DFT-HSE06 run on MoSi5C6 in P3m1, neutral Si vacancy defect (site 4 of 5), 48-atom supercell, elemental reference states (remark: doubtful: it includes the strain energy of another functional's geometry) finished: defect formation enthalpy ΔHf = 7.47 eV
r²SCAN+D3(BJ)-ATM run on Ba2SrNBi in P4/mmm, neutral Li interstitial defect, 30-atom supercell, elemental reference states (remark: doubtful) finished: defect formation enthalpy ΔHf = 0.94 eV